DFT results

Q: What does r2SCAN+rVV10 give for CoZn$_{3}$ (P6$_{3}$/mmc, hexagonal)?
A: The formation energy per atom is -0.01 eV atom⁻¹.

Q: What does r²SCAN give for Sr3Mg4ON4 (C2/m)?
A: The bulk modulus B is 85 GPa.